First-principles data

Q: What does PBEsol ΔSCF on r2SCAN+rVV10 geometries give for an I atom (bonded to Ti, and to Ti of the surface; one of 4 alike) of intact adsorbed TiI4 on clean C54-TiSi$_{2}$(001) slab (at a coverage of 0.64/nm²) (remark: not checked against measurements; the thin slab distorts; the surface is metastable, as it has a lower form; partly dissociated, with a bond stretched by over 18%)?
A: The core-level I 3d5/2 binding-energy shift (relative to I bonded to Ti in gaseous titanium tetraiodide, after adding the adsorbate-free surface's work function) is -2.68 eV.